Computed values

| Compound | Space group | System | Theory | γ_surf [J m-2] |
|---|---|---|---|---|
| Ni4SiB(112) slab | P4/nbm, tetragonal | no spin | r2SCAN meta-GGA | 2.10 |
| Cs2MgGeTe4(001) slab | Fddd, orthorhombic | - | r2SCAN+rVV10 | 0.18 |